First-principles data

When cubic ordered Zr0.5Ti0.5Zn2 [#216] ((001) in-plane biaxial strain of +2.25%) is calculated with BLYP, the net magnetization is 0.33 μ_B/atom. We ran MACE-MPA-0 (machine-learned potential) on rhombohedral Mg2CdZnO4 [#160] (+1% [0001] uniaxial strain) and found that its strain energy Es is 0.774 meV/atom and its uniaxial stress σ (positive in tension) is 2.324 GPa. When tetragonal Pb2TiNbO6 [#123] ((001) in-plane biaxial strain of +1%) is calculated with HSE06, the calculated bandgap is 0.00 eV. We ran r2SCAN+D3(BJ)-ATM on trigonal Hf4SnS6Se4 [#156] and found that its mh* (harmonic average over directions) is 0.344 m_0.